Computed values

crystal & symmetry & system & functional & remark & smallest-magnitude principal value of the ¹⁷O hyperfine tensor [MHz] & oxygen-17 hyperfine interaction tensor eigenvalue with the middle absolute value [MHz] & ¹⁷O A-tensor eigenvalue of largest magnitude [MHz] & core-polarization contribution to the ¹⁷O isotropic hyperfine coupling constant [MHz] \\
\hline
alpha-alumina & R$\bar{3}$c & complex of a Ca substitutional on Al and a Si substitutional on Al, charge -1, spin 1/2, about C1 symmetry, nucleus: O with 3 Al at 1.79 to 1.93 Å, 2.29 Å from the atom with the most spin & HSE06 hybrid DFT & this charge is never the stable one & -111 & -111 & -157 & 10.7 \\